Computed values

r2SCAN+rVV10 predicts that antipolar orthorhombic (Pbca) Hf0.5Zr0.5O2 with Ti on 6.25% of the cation sites (clamped to the polar phase's (111) plane at +3% biaxial strain, in its own lowest orientation, one quasi-random Hf15Zr15Ti2O64 cell) has a mean q<sub>B</sub>(Ti) of 2.35 e, a mean q<sub>B</sub>(Hf) of 2.73 e, a mean q<sub>B</sub>(Zr) of 2.69 e and a mean q<sub>B</sub>(O) of -1.34 e.